DFT results

According to r2SCAN meta-GGA, Mn3Fe2 (R-3m) has a bulk elastic modulus of 99 GPa.
According to r2SCAN meta-GGA, NaPb8Sn18Te27 (Fm-3m) has a bulk elastic modulus of 43 GPa.
At the r2SCAN meta-GGA level, Na23In(CN2)12 (Cm) shows a bulk elastic modulus of 45 GPa.
According to r2SCAN+rVV10, La7C54 (P-31m) has a bulk elastic modulus of 155 GPa.
According to r2SCAN meta-GGA, MgScVO4 (P4122) has a bulk elastic modulus of 165 GPa.
According to r2SCAN meta-GGA, TiW2N3 (R32) has a bulk elastic modulus of 376 GPa.
According to r2SCAN+rVV10, Zr2N2Po (P-3m1) has a bulk elastic modulus of 132 GPa.
At the r2SCAN meta-GGA level, FrMgSb (P4/nmm) shows a bulk elastic modulus of 18 GPa.
At the r2SCAN+rVV10 level, SrY4Ga5 (Cmcm) shows a bulk elastic modulus of 57 GPa.
According to r2SCAN meta-GGA, YNiGe (Pnma) has a bulk elastic modulus of 112 GPa.
At the r2SCAN+rVV10 level, In2VO4(AsO4) (Amm2) shows a bulk elastic modulus of 86 GPa.
According to r2SCAN+rVV10, Pb3Ir2S3 (R-3) has a bulk elastic modulus of 104 GPa.
According to r2SCAN meta-GGA, GaZr3N2 (P63/mmc) has a bulk elastic modulus of 181 GPa.
According to r2SCAN meta-GGA, Hf3Si4AsTe (Amm2) has a bulk elastic modulus of 66 GPa.
According to r2SCAN+rVV10, HfTiGe2SbTe (P4/nmm) has a bulk elastic modulus of 103 GPa.
At the r2SCAN+rVV10 level, Tb7MnBr12 (R-3) shows a bulk elastic modulus of 22 GPa.